Simulation summary

According to PBEsol on r2SCAN+rVV10 geometries, a shorted capacitor of wurtzite Al0.67Sc0.33N (0001) between Pt(111) electrodes (8 cation planes thick, ordered alloy with zigzag chains of the rarer cation, fcc Pt strained to fit the film, abrupt single-domain model, with 1/3 H added for each outermost cation at its top interface) (remark: not checked against measurements) has a change in mean electron barrier of both interfaces on polarization reversal (P_up − P_down) of -0.09 eV and an E_up − E_down per unit area of 0.16 J m⁻².

At the r2SCAN+rVV10 level, a tetragonal BaTiO₃(001) film (space group P4mm) between two short-circuited RuO₂-terminated SrRuO₃(001) electrodes (17 cation planes thick, ending in BaO, cubic perovskite SrRuO3 strained to fit the film, abrupt single-domain model, with Pb in place of all the outermost cations at its top interface) (remark: not checked against measurements; sensitive to spin; a band edge is near the Fermi level in r2SCAN+rVV10, so carriers may spill into the film) shows a change in mean electron barrier of both interfaces on polarization reversal (P_up − P_down) of 0.13 eV.

At the TASK on r2SCAN+rVV10 geometries level, a zero-bias junction of FE Hf₀.₅Zr₀.₅O₂(001) (Pca2_1) with Ti-terminated TiN(111) on both sides (8 cation planes thick, ordered alloy, rock-salt TiN strained to fit the film, abrupt single-domain model, polarization counted from cubic fluorite, with 1/2 O added for each outermost cation at its top interface) (remark: not checked against measurements) shows a change in mean electron barrier of both interfaces on polarization reversal (P_up − P_down) of 0.09 eV.

At the r2SCAN+rVV10 level, the short-circuited W(110)/Pca2_1-Hf₀.₅Zr₀.₅O₂(001)/W(110) heterostructure (8 cation planes thick, ordered alloy, bcc W strained to fit the film, abrupt single-domain model, polarization counted from cubic fluorite, with 1/2 O removed for each outermost cation at its top interface) (remark: not checked against measurements) shows a change in mean electron barrier of both interfaces on polarization reversal (P_up − P_down) of -0.48 eV, an E_up − E_down per unit area of 0.22 J m⁻² and a voltage on the top electrode that equalizes the depths of the two ferroelectric wells, to first order of -0.20 V.

According to PBEsol on r2SCAN+rVV10 geometries, a shorted capacitor of polar (Pca21) Hf0.5Zr0.5O2 (001) between Mo(110) electrodes (8 cation planes thick, ordered alloy, bcc Mo strained to fit the film, abrupt single-domain model, polarization counted from cubic fluorite, with 1/2 O added and 1/2 H added for each outermost cation at its top interface) (remark: not checked against measurements) has a change in mean electron barrier of both interfaces on polarization reversal (P_up − P_down) of -0.05 eV and an E_up − E_down per unit area of -0.04 J m⁻².

According to RPBE on r2SCAN+rVV10 geometries, a shorted capacitor of wurtzite Al0.67Sc0.33N (0001) on Pt(111) and under Ti-ended TiN(111) (8 cation planes thick, ordered alloy with zigzag chains of the rarer cation, fcc Pt and rock-salt TiN strained to fit the film, abrupt single-domain model) (remark: not checked against measurements; the top electrode is strained by up to 5.6%) has a change in mean electron barrier of both interfaces on polarization reversal (P_up − P_down) of 0.29 eV and an E_up − E_down per unit area of 2.86 J m⁻².

According to RPBE on r2SCAN+rVV10 geometries, a shorted PbTiO₃-based FeCAP (P4mm phase, (001) orientation) with Pt(001) electrodes (17 cation planes thick, ending in TiO2, fcc Pt strained to fit the film, abrupt single-domain model, with Zr in place of all the outermost cations at its top interface) (remark: not checked against measurements; a band edge is near the Fermi level in r2SCAN+rVV10, so carriers may spill into the film) has a change in mean electron barrier of both interfaces on polarization reversal (P_up − P_down) of 0.84 eV.

According to RPBE on r2SCAN+rVV10 geometries, a shorted capacitor of tetragonal (P4mm) BaTiO3 (001) between Ir(001) electrodes (16 cation planes thick, ending in TiO2 below and BaO above, fcc Ir strained to fit the film, abrupt single-domain model) (remark: not checked against measurements; carriers spilled into the film in r2SCAN+rVV10, so barriers and fields reflect a pinned band edge, not the interface) has a change in mean electron barrier of both interfaces on polarization reversal (P_up − P_down) of 0.74 eV.

According to TASK on r2SCAN+rVV10 geometries, a tetragonal P4mm BaTiO₃(001) slab between two TiN(001) contacts held at the same potential (16 cation planes thick, ending in TiO2 below and BaO above, rock-salt TiN strained to fit the film, abrupt single-domain model) (remark: not checked against measurements; the electrode is strained by up to 6.1%; carriers spilled into the film in r2SCAN+rVV10, so barriers and fields reflect a pinned band edge, not the interface; rough, as the potential in the film isn't linear) has a change in mean electron barrier of both interfaces on polarization reversal (P_up − P_down) of 0.17 eV.

According to LDA on r2SCAN+rVV10 geometries, (0001)-oriented wurtzite Al₀.₆₇Sc₀.₃₃N between short-circuited titanium-terminated TiN(111) electrodes (8 cation planes thick, ordered alloy with zigzag chains of the rarer cation, rock-salt TiN strained to fit the film, abrupt single-domain model, with 2/3 N added for each outermost cation at its top interface) (remark: not checked against measurements; the electrode is strained by up to 5.6%; an electrode reconstructed) has a change in mean electron barrier of both interfaces on polarization reversal (P_up − P_down) of -0.55 eV and an E_up − E_down per unit area of -2.24 J m⁻².

According to RPBE on r2SCAN+rVV10 geometries, a shorted PbTiO₃-based FeCAP (P4mm phase, (001) orientation) with V(001) electrodes (16 cation planes thick, ending in TiO2 below and PbO above, bcc V strained to fit the film, abrupt single-domain model) (remark: not checked against measurements; the electrode is strained by up to 7.9%; carriers spilled into the film in r2SCAN+rVV10, so barriers and fields reflect a pinned band edge, not the interface; sensitive to the k-mesh) has a change in mean electron barrier of both interfaces on polarization reversal (P_up − P_down) of 0.14 eV.

At the r2SCAN+rVV10 level, the short-circuited Ru(0001)/Pca2_1-Hf₀.₅Zr₀.₅O₂(111)/Ru(0001) heterostructure (6 cation planes thick, ordered alloy, hcp Ru strained to fit the film, abrupt single-domain model, polarization counted from cubic fluorite, with Si in place of all the outermost cations at its top interface) (remark: not checked against measurements) shows a change in mean electron barrier of both interfaces on polarization reversal (P_up − P_down) of 0.25 eV, an E_up − E_down per unit area of -0.08 J m⁻² and a voltage on the top electrode that equalizes the depths of the two ferroelectric wells, to first order of 0.11 V.

At the PBEsol on r2SCAN+rVV10 geometries level, a shorted capacitor of wurtzite Al0.67Sc0.33N (0001) on Ti-ended TiN(111) and under Ru(0001) (8 cation planes thick, ordered alloy with zigzag chains of the rarer cation, rock-salt TiN and hcp Ru strained to fit the film, abrupt single-domain model) (remark: not checked against measurements; the bottom electrode is strained by up to 5.6%) shows a change in mean electron barrier of both interfaces on polarization reversal (P_up − P_down) of -0.43 eV and an E_up − E_down per unit area of -1.45 J m⁻².

At the PBEsol on r2SCAN+rVV10 geometries level, a shorted MIM capacitor with a wurtzite Al₀.₆₇Sc₀.₃₃N(0001) dielectric and Al(111) electrodes (8 cation planes thick, ordered alloy with zigzag chains of the rarer cation, fcc Al strained to fit the film, abrupt single-domain model, with 1/3 N removed for each outermost cation at its top interface) (remark: not checked against measurements; an electrode reconstructed) shows a change in mean electron barrier of both interfaces on polarization reversal (P_up − P_down) of -0.22 eV and an E_up − E_down per unit area of 0.27 J m⁻².

At the PBEsol on r2SCAN+rVV10 geometries level, a tetragonal PbTiO₃(001) film (space group P4mm) between two short-circuited SrO-terminated SrRuO₃(001) electrodes (17 cation planes thick, ending in TiO2, cubic perovskite SrRuO3 strained to fit the film, abrupt single-domain model, with Zr in place of all the outermost cations at its top interface) (remark: not checked against measurements; sensitive to spin; a band edge is near the Fermi level in r2SCAN+rVV10, so carriers may spill into the film; carriers spilled into the film in r2SCAN+rVV10, so barriers and fields reflect a pinned band edge, not the interface) shows a change in mean electron barrier of both interfaces on polarization reversal (P_up − P_down) of 0.49 eV.

According to r2SCAN+rVV10, a shorted capacitor of wurtzite Al0.67Sc0.33N (0001) on Pt(111) and under Al(111) (8 cation planes thick, ordered alloy with zigzag chains of the rarer cation, fcc Pt and fcc Al strained to fit the film, abrupt single-domain model) (remark: not checked against measurements; an electrode reconstructed) has a change in mean electron barrier of both interfaces on polarization reversal (P_up − P_down) of -0.29 eV, an E_up − E_down per unit area of 2.12 J m⁻² and a voltage on the top electrode that equalizes the depths of the two ferroelectric wells, to first order of -0.98 V.